Simulation summary

According to r2SCAN, MnCoB2 (Pmc21, orthorhombic) (remark: doubtful: it includes the strain energy of another functional's geometry) has an E_form of -0.32 eV/atom.
According to PBEsol, MnCr2SnO6 (R3, rhombohedral) has an E_form of -1.77 eV/atom.